Computed values

β′-Mg9Si5, substitutional copper on the magnesium site (11-fold site), 1-in-18 replacement by PET-MAD-S 1.6 (machine-learned potential) → substitution energy 0.90 eV
ordered Cs0.5Rb0.5H (P4/mmm, no. 123), substitutional potassium on the cesium site, 1-in-8 replacement by r2SCAN meta-GGA → substitution energy 0.13 eV
Zr3C2S (P6_3/mmc, no. 194), substitutional silicon on the carbon site, 1-in-16 replacement by MS0 (remark: doubtful: it includes the strain energy of another functional's geometry) → substitution energy 2.51 eV
Al4Ga3P2As5 (R3m, no. 160), substitutional tellurium on the arsenic site (site 1 of 5), 1-in-15 replacement by SevenNet-0 (machine-learned potential) → substitution energy 0.31 eV
Zr2GaSb3 (P-4m2), W substituting for Zr, 1 in 8 by r2SCAN meta-GGA → substitution energy 2.93 eV
TiW2Mn intermetallic (F-43m, no. 216), substitutional molybdenum on the manganese site, 1-in-8 replacement by PET-OMat-S (machine-learned potential) → substitution energy 0.17 eV
B2 TiRu (Pm-3m), Fe substituting for Ru, 1 in 16 by r2SCAN meta-GGA → substitution energy 1.34 eV
strontium copper arsenide SrCu4As2 (P4_2/mnm, no. 136), substitutional zinc on the copper site, 1-in-16 replacement by DFT-LDA (remark: doubtful: it includes the strain energy of another functional's geometry) → substitution energy 0.01 eV
Nb6VAl intermetallic (Pm-3, no. 200), substitutional hafnium on the vanadium site, 1-in-4 replacement by rVV10 (remark: doubtful: it includes the strain energy of another functional's geometry) → substitution energy 0.16 eV
scandium sulfide Sc2S3 (Fddd, no. 70), substitutional cobalt on the scandium site (site 2 of 2), 1-in-16 replacement by HSE06 hybrid DFT → substitution energy 5.64 eV
Ge3SiC (Cm, no. 8), substitutional nitrogen on the carbon site (next to 3 Ge and 1 Si), 1-in-6 replacement by PET-OMat-S (machine-learned potential) → substitution energy -0.54 eV
austenite (Fe), silver at a substitutional site, 1-in-27 replacement by HSE06 hybrid DFT → substitution energy 1.02 eV
NbWAlC (P-3m1), Ge substituting for Al, 1 in 8 by optB86b-vdW (remark: doubtful: it includes the strain energy of another functional's geometry) → substitution energy 0.44 eV
sodium zirconium vanadium fluoride NaZr2VF11 (C2/m, no. 12), substitutional chlorine on the fluorine site (site 4 of 5), 1-in-22 replacement by rMS-RPBEl (remark: doubtful: it includes the strain energy of another functional's geometry) → substitution energy 2.67 eV
nickel silicide NiSi (Pmmn, no. 59), substitutional magnesium on the nickel site, 1-in-16 replacement by DFT (PBEsol) → substitution energy 2.69 eV
gold silicide Au6Si (P4/mmm, no. 123), substitutional platinum on the gold site (site 2 of 3), 1-in-24 replacement by HSE06 hybrid DFT → substitution energy 0.25 eV
CsCl-type AuCs (Pm-3m, no. 221), substitutional mercury on the gold site, 1-in-16 replacement by PET-MAD-S 1.6 (machine-learned potential) → substitution energy 0.14 eV
strontium yttrium copper sulfide SrYCuS3 (Cmcm, no. 63), substitutional cadmium on the yttrium site, 1-in-6 replacement by SevenNet-0 (machine-learned potential) → substitution energy 4.39 eV
hafnium carbide Hf7C3 (R-3m, no. 166), substitutional tantalum on the hafnium site (site 4 of 4), 1-in-28 replacement by optB88-vdW (remark: doubtful: it includes the strain energy of another functional's geometry) → substitution energy 0.34 eV
ordered TiTa0.5Nb0.5C2 (I4/mmm, no. 139), substitutional phosphorus on the carbon site (next to 2 Nb, 2 Ta and 2 Ti), 1-in-16 replacement by HSE06 hybrid DFT → substitution energy 1.95 eV
AgAl5 intermetallic (P4/mmm, no. 123), substitutional tin on the aluminum site (site 1 of 3), 1-in-20 replacement by r²SCAN+SOC → substitution energy 0.96 eV
chalcopyrite SnCdAs2, substitutional bismuth on the cadmium site, 1-in-8 replacement by vdW-DF-cx (remark: doubtful: it includes the strain energy of another functional's geometry) → substitution energy 1.43 eV
Sr5Ga5Bi intermetallic (P-6m2, no. 187), substitutional indium on the bismuth site, 1-in-4 replacement by HSE06 hybrid DFT → substitution energy 1.25 eV
ordered BeSe0.5Te0.5 (I-42d, no. 122), substitutional bismuth on the tellurium site, 1-in-16 replacement by r²SCAN+rVV10 (remark: doubtful: it includes the strain energy of another functional's geometry) → substitution energy 2.79 eV
LaYBi2 intermetallic (R-3m, no. 166), substitutional phosphorus on the bismuth site, 1-in-14 replacement by DFT-LDA (remark: doubtful: it includes the strain energy of another functional's geometry) → substitution energy -0.71 eV
Ru6IrAg intermetallic (P4/mmm, no. 123), substitutional palladium on the silver site, 1-in-4 replacement by MACE-MPA-0 (machine-learned potential) → substitution energy -1.33 eV
CrIr3 intermetallic (Pm-3m, no. 221), substitutional silver on the chromium site, 1-in-8 replacement by r2SCAN meta-GGA → substitution energy 2.79 eV
purple plague (Al2Au), substitutional vanadium on the gold site, 1-in-8 replacement by optB88-vdW (remark: doubtful: it includes the strain energy of another functional's geometry) → substitution energy 2.47 eV
In4NP3 (Pmm2, no. 25), substitutional silicon on the nitrogen site, 1-in-4 replacement by r2SCAN meta-GGA → substitution energy 0.73 eV
beryllium selenide BeSe (P4/nmm, no. 129), substitutional phosphorus on the selenium site, 1-in-16 replacement by DFT-LDA (remark: doubtful: it includes the strain energy of another functional's geometry) → substitution energy 2.19 eV
scandium cobalt iron germanide ScCoFeGe2 (I-4m2, no. 119), substitutional nickel on the iron site, 1-in-5 replacement by BEEF-vdW (remark: doubtful: it includes the strain energy of another functional's geometry) → substitution energy -0.58 eV
Sc6PdSi2 (P31m), As substituting for Si, 1 in 6 by DFT (PBEsol) (remark: doubtful: the cells may differ in a second way, such as a distortion that only some of them made, so their differences needn't come from the stated change) → substitution energy -1.17 eV